We ran r²SCAN on polar orthorhombic (Pca21) HfO2 with Ba on 3.12% of the cation sites and compensating vacancies on 1.56% of the O sites (clamped to the polar phase's (111) plane at +1% biaxial strain, in its own lowest orientation, one quasi-random Hf31BaO63 cell) (remark: not checked against measurements) and found that its shortest pseudocubic lattice parameter is 5.054 Å, its intermediate pseudocubic lattice parameter is 5.101 Å and its longest pseudocubic lattice parameter is 5.293 Å.

When substitutional Mg on the Si site in β-silicon nitride (net magnetization 2 μB (q = 0), 1 μB (q = -1)) is calculated with DD-r²SCAN + one-dimensional multiphonon theory with HSE06 coupling (remark: from an extrapolated curve; near or past the s-wave limit, so it only shows fast capture; such values missed their lab check badly, and real capture can be far faster), the direct multiphonon hole capture cross-section at 300 K, charge state -1 is 1.8e-12 cm².

We ran r²SCAN+rVV10 on GaS monolayer, free-standing, with one top-side S point vacancy and one Rh atom (adsorption minimum, atom coming from beneath the sheet) and found that its QTAIM charge of Rh is 0.11 e, its Rh magnetic moment (Hirshfeld) is 0.76 Bohr magnetons, its net magnetic moment (spin) is 1 Bohr magnetons, its closest Rh–S distance is 2.25 Å and its closest Rh–Ga distance is 2.28 Å.

We ran harmonic transition-state theory on r²SCAN+rVV10//rev-vdW-DF2 on the reaction CH3C(O)CHCHCHCH* + O* → CH3C(O)CHCCHCH* + OH* on the Ir(111) surface (remark: the same calculation in rev-vdW-DF2 missed its lab check on barriers) and found that its 200 °C forward rate constant per site at unit coverages, log10(k/s⁻¹) is -2.2, its 300 °C forward rate constant per site at unit coverages, log10(k/s⁻¹) is 0.5, its 400 °C forward rate constant per site at unit coverages, log10(k/s⁻¹) is 2.5 and its log10 of the backward rate constant in site⁻¹ s⁻¹ at 300 °C and unit coverages is -1.1.

We ran HSE06-D3(BJ)//r²SCAN+rVV10 on the reaction O-Si(nPr)Cl2* + H2O → O-SiCl2(OH)* + C3H8 (co-reactant's ligand exchange; following O-H* + Si(nPr)Cl3 → O-Si(nPr)Cl2* + HCl; the grafted Si is bonded to one O of the surface) on hydroxylated α-cristobalite SiO2(101) with 4.9 single silanols per nm² (cell cross-section 1.63 nm² parallel to the surface) (remark: r2SCAN+rVV10 missed its lab check on barriers; a higher saddle may lie on the way) and found that its activation energy with respect to the adsorbed reactant is 2.33 eV, its ETS relative to separated reactants is 1.60 eV and its reverse barrier from the adsorbed products is 2.74 eV.

When a C atom (in C6H18HfN3; bonded to 3 H and N; one of 6 alike) of the adsorbed product of the step Hf(NMe2)4 → Hf(NMe2)3* + NMe2* on Ru(0001), with a quarter layer of O in hcp hollows (2×2) (coverage 0.99 per nm²) is calculated with r²SCAN ΔSCF on r²SCAN+rVV10 geometries (remark: its lab check passed, but had no case like this; the product may have lower forms), the Fermi-referenced C 1s XPS binding energy calibrated to a single measured peak is 285.20 eV.

When O interstitial in a TiN(001)/monoclinic HfO2(010)/TiN(001) stack containing 7.5 additional O per nm² (9.4×10¹³ cm⁻² in the outer plane of the electrode at interface 1) is calculated with r²SCAN (remark: one site in one model; the defect moves or rebonds away from this site; includes a wider rearrangement of the stack; not checked against measurements), the E_f at the electrode's EF (O2 molecule reference) is -2.31 eV.

When the reaction CH2* → CH* + H* on N-terminated ε-TaN(10-11) is calculated with rev-vdW-DF2 (remark: this method missed its lab check), the transition-state energy relative to the adsorbed reactant is 0.37 eV.

When zirconium thallium carbide MAX phase (relaxed using the r2SCAN functional) is calculated with PBEsol + Boltzmann transport with a constant relaxation time (remark: the same calculation in r2SCAN missed its lab check on Hall coefficients for a constant mean free path; so anisotropic that a polycrystal's value can lie far from the mean), the 295 K ordinary Hall coeff. (low field, B along a, − for electrons, + for holes) is 7.93 ×10⁻¹⁰ m³/C, the ordinary part of the weak-field Hall coefficient at 295 K for H//c (RH < 0 if electron-like) is 3.10 ×10⁻¹⁰ m³/C and the orientation-averaged normal Hall coefficient at 295 K (low field, negative for n-type conduction) is 6.32 ×10⁻¹⁰ m³/C.

When an isolated pair of neutral Zr and Te atoms (lowest electronic state found, spin-unrestricted) is calculated with scalar-relativistic MP2 (remark: unlike r2SCAN's), the number of spin-up minus spin-down electrons with the atoms 1.2 Å apart is 0.00, the number of spin-up minus spin-down electrons with the atoms 1.3 Å apart is 0.00, the number of spin-up minus spin-down electrons with the atoms 1.8 Å apart is 0.00, the number of spin-up minus spin-down electrons with the atoms 2 Å apart is 0.00 and the number of spin-up minus spin-down electrons with the atoms 2.2 Å apart is 0.00.

We ran PBE0-D3(BJ) on gaseous CHI3 and found that its distance from the central C to the ligand H atom is 1.083 Å, its distance from the central C to the ligand I atom is 2.129 Å, its q_IAO of the central C is -0.56 e and its QTAIM charge on the central C is -0.50 e.

We ran GGA-PBEsol on Al on Hf's site in a stack of monoclinic HfO2(010) between W(110) electrodes with 5.6 more O per nm² (3.0 Å from the electrode's outer plane at interface 1, in the monoclinic HfO2, at a site bonded to 6 O, 9.4×10¹³ per cm²) (remark: one site in one model; not checked against measurements) and found that its defect formation energy with EF at the electrode's Fermi level, referenced to bulk fcc Al and hcp Hf is 1.81 eV.

When an O atom (bonded to Si and 2 Ni of the surface) of reacted O3 (split into O (on Si) and 2 × O (on Ni and Si)) on clean NiSi(010) surface (indexed in Pnma with b as the shortest axis) (0.89 nm⁻² coverage) is calculated with RPBE ΔSCF on r²SCAN+rVV10 geometries (remark: not checked against measurements; the thin slab distorts; the surface is metastable, as it has a lower form; other products may be lower), the O 1s core-level shift vs. O-bonded O in gaseous O3 (adsorbate-free surface work function added to the binding energy) is -6.72 eV.

We ran PBE0-D3(BJ)/SMD//B3LYP-D4 with no outer waters on the aqueous conversion of [La(H3SiO4)(H2O)7]²⁺ (square antiprismatic, singlet, ligand bound by 1 O, protonated at O ×3) to [La(H3SiO4)(H2O)8]²⁺ (capped square antiprismatic, singlet, ligand bound by 1 O, protonated at O ×3) (balanced by liquid water; ligand, in any protonation state: silicate) (remark: not checked against measurements) and found that its standard free energy change ΔG° at 25 °C is 11.5 kJ mol⁻¹.

We ran LAK on r²SCAN geometries on an H atom (of a hydroxyl; nearest O at 0.970 and 2.13 Å; its O has Zn at 2.12 Å (which has 4 O), In at 2.25 Å (5 O), In at 2.40 Å (6 O)) at interstitial H (charge +1; as a hydroxyl; nearest metals In at 2.8 Å, Zn at 2.9 Å, In at 3.0 Å, Zn at 3.0 Å and In at 3.1 Å) in underdense amorphous InGaZnO4 of density 5.24 g/cm³ (remark: such values missed their lab check, which had only other elements; a learned potential made the glass; includes a lasting rearrangement of the glass) and found that its nuclear quadrupole coupling constant C_Q of ²H is 0.284 MHz and its quadrupolar asymmetry parameter ηQ is 0.01.

When the elementary step CHNH2* → CHNH* + H* at the Al/Ni-terminated (110) surface of NiAl is calculated with harmonic transition-state theory on optB88-vdW//rev-vdW-DF2 (remark: the same calculation in rev-vdW-DF2 missed its lab check on barriers), the log10 of the forward rate coefficient in s⁻¹ at 200 °C is 4.3, the log10 of the forward rate coefficient in s⁻¹ at 300 °C is 5.9, the log10 of the forward rate coefficient in s⁻¹ at 400 °C is 7.0 and the log10 of the backward rate constant in site⁻¹ s⁻¹ at 300 °C and unit coverages is 2.8.